crystal & system & method & remark & Mo 3d5/2 core-level binding energy relative to E$_{F}$ (calibrated against one experimental peak) [eV] & XPS chemical shift of Mo 3d5/2 from the substrate component [eV] \\
\hline
bare Mo(110) & surface Mo atom (bonded to 10 Mo, and to S of the adsorbate; level with the adsorbate-free surface's top heavy atom) beside intact adsorbed COS, coverage 0.89 per nm² & RPBE ΔSCF on r2SCAN+rVV10 geometries & its lab check passed, but had no case like this; partly dissociated, with a bond stretched by over 18%; at best metastable, as a reacted form is lower & 227.63 & -0.27 \\